GGA-PBEsol gives a neutral Ga interstitial in In3GaAs3Sb (space group P1) (32 atoms per supercell, pure elements as reference) a formation energy of 1.50 eV.
GGA-PBEsol gives a neutral Zr monovacancy in ZrTa3C4 (space group R-3m) (32 atoms per supercell, pure elements as reference) a formation energy of 6.36 eV.
rSCAN predicts that a neutral Ge monovacancy (next to 2 Ge and 2 Si) in ordered Ge0.6Si0.4 (space group I41/amd) (30-atom supercell, Si-rich conditions) (remark: doubtful: it includes the strain energy of another functional's geometry) has a formation energy of 3.05 eV.
LDA predicts that neutral interstitial O in Zn6SSe5 (space group Pmm2) (24 atoms per supercell, pure elements as reference) (remark: doubtful: it includes the strain energy of another functional's geometry) has a formation energy of -0.51 eV.
r2SCAN+D3(BJ)-ATM gives neutral interstitial O in AuCu2Sn3 (space group P-3m1) (36 atoms per supercell, pure elements as reference) a formation energy of -0.69 eV.
GGA-PBEsol predicts that a neutral Rh monovacancy in Rh4Pt (space group I4/m) (30-atom supercell, Pt-rich conditions) has a formation energy of 1.68 eV.
r2SCAN+rVV10 gives a neutral Se monovacancy (site 1 of 4) in Sn3PtS4Se4 (space group P1) (24 atoms per supercell, pure elements as reference) (remark: doubtful: it includes the strain energy of another functional's geometry) a formation energy of 1.70 eV.
r2SCAN+rVV10 predicts that a neutral S interstitial in Pt5S3Se6Te (space group P3m1) (45 atoms per supercell, pure elements as reference) (remark: doubtful: it includes the strain energy of another functional's geometry) has a formation energy of 0.81 eV.